PBEsol predicts that SrPbHf2S2O4 (Cm, No. 8) has an average nearest-neighbor distance around O (CN = 2) of 2.077 Å and an average nearest-neighbor distance around S (CN = 2) of 2.564 Å. r²SCAN gives NaPtPS2O2 (Ima2, No. 46) an average nearest-neighbor distance around O (CN = 2) of 1.833 Å. HSE06 gives Fr2CuAgSO3 (Cm, No. 8) an average nearest-neighbor distance around O (CN = 2) of 1.922 Å and an average nearest-neighbor distance around S (CN = 2) of 2.219 Å. HSE06 predicts that BaBi2S3O3 (Cm) has an average nearest-neighbor distance around O (CN = 2) of 2.142 Å and an average nearest-neighbor distance around S (CN = 2) of 2.563 Å. HSE06 predicts that Ag2Al2SO3 (Pc, No. 7) has an average nearest-neighbor distance around O (CN = 2) of 1.740 Å and an average nearest-neighbor distance around S (CN = 2) of 2.320 Å.